{"formula": "alpha-Zr", "sg": "P63/mmc", "case": "+3% biaxial strain in the (10-10) plane", "xc": "PBE", "cell parameter along the c axis [angstrom]": 5.327, "D_calc [g/cm^3]": 6.269, "⟨d_NN⟩ [angstrom]": 3.193, "shortest Zr–neighbor distance in the first coordination shell [angstrom]": 3.193, "maximum distance from Zr to its first-shell neighbors [angstrom]": 3.330, "ε_⊥ (normal to the (10-10) plane) [%]": -2.699, "experiment": "unstrained Zr (P63/mmc): density = 6500 kg/m³, or 6.5 g/cm³ (343 K); unstrained Zr (hexagonal, P63/mmc): c = 5.15 Å"}
{"formula": "TaMo2", "sg": "Fmmm", "xc": "PBE", "D_calc [g/cm^3]": 12.49, "⟨d_NN⟩ [angstrom]": 2.727, "lattice parameter a [angstrom]": 3.205, "lattice parameter b [angstrom]": 4.596, "cell parameter along the c axis [angstrom]": 13.46, "avg. NN distance at the Ta site (8 neighbors) [angstrom]": 2.794}
{"formula": "ScGaN2", "sg": "R-3m", "xc": "PBE", "wavenumber of the lowest-lying optical phonon at the Brillouin zone centre (negative if imaginary) [cm^-1]": 124.6, "average electronic part of the relative permittivity": 9.085}
{"formula": "TiTaMo2", "sg": "Fm-3m", "xc": "PBE", "Debye temperature from elastic constants [K]": 273.2}